Simulation summary

Formula & Space group & Method & Remark & Result \\
\hline
orthorhombic In2CuLiTe2Se2 & Fmm2 & PET-OMat-S (machine-learned potential) & - & volume per atom 29.1 Å³ per atom \\
cubic Ni4ScSb & F-43m & HSE & doubtful: the average over energy may be far from the value at the Fermi level itself, and can even change the other way & mean density of states in a window of roughly ±0.2 eV centred on E_F 0.820 states/eV per atom \\